First-principles data

According to HSE06 on r2SCAN geometries, a Zn atom (bonded to 4 O; 3.26 Å from the defect) at an O vacancy (charge 0; the missing O was bonded to 2 In and 1 Ga; nearest metals Ga at 1.8 Å, In at 1.8 Å, In at 2.7 Å, Ga at 2.9 Å and Zn at 3.3 Å) in low-density non-crystalline InGaZnO4 (mass density 5.53 g/cm³) (remark: such values missed their lab check; a learned potential made the glass) has an electric quadrupole interaction constant C_Q(⁶⁷Zn) of 22.0 MHz.